Computed values

BaZnAlI7 (P1, triclinic) by r²SCAN+rVV10 -> density 4.32 g/cm³, energy above competing phases 43 meV/atom, cohesive energy 2.88 eV/atom
Cu4Zr3Te8 (P3m1) by r²SCAN -> density 6.36 g/cm³, cohesive energy 3.94 eV/atom, states at Fermi level 0.10 per eV per atom
Nd4TaNb3O16 (P2) by r²SCAN -> density 6.69 g/cm³, energy above competing phases 1 meV/atom
CaRh6Be3B (P-6m2, hexagonal) by PBE -> density 8.23 g/cm³, energy above competing phases 185 meV/atom, cohesive energy 5.25 eV/atom, states at Fermi level 0.93 per eV per atom
Li2SrV2O7 (I4/mmm, tetragonal) by r²SCAN -> density 4.32 g/cm³, energy above competing phases 147 meV/atom, cohesive energy 5.47 eV/atom
ordered BaZr0.25Ti0.75O3 (R3m, rhombohedral) by r²SCAN+rVV10 -> density 6.15 g/cm³, energy above competing phases 4 meV/atom, cohesive energy 6.72 eV/atom
LaRuP (I41md, tetragonal) by r²SCAN -> density 7.29 g/cm³, energy above competing phases 156 meV/atom, cohesive energy 5.60 eV/atom, states at Fermi level 0.69 per eV per atom
AgNb3S6 (P-62m, hexagonal) by vdW-DF3-opt2 -> density 4.76 g/cm³, energy above competing phases 34 meV/atom, states at Fermi level 0.60 per eV per atom
AlRhO3 (P63/mmc, hexagonal) by r²SCAN -> density 6.04 g/cm³, cohesive energy 5.63 eV/atom
Bi2InO4Br (P4/mmm, tetragonal) by r²SCAN -> density 8.31 g/cm³, energy above competing phases 18 meV/atom, cohesive energy 3.91 eV/atom
KVTeO6 (Pnma, orthorhombic) by r²SCAN+rVV10 -> density 4.22 g/cm³, energy above competing phases -23 meV/atom, cohesive energy 4.74 eV/atom
Zn2Se4O9 (P2, monoclinic) by r²SCAN+rVV10 -> density 4.06 g/cm³, cohesive energy 3.59 eV/atom